Compound	Space group	Functional	Mean distance from W to its 12 nearest neighbours [Å]
Nb3Mo2WRu3Ni3	P-1	DFT (r2SCAN)	2.724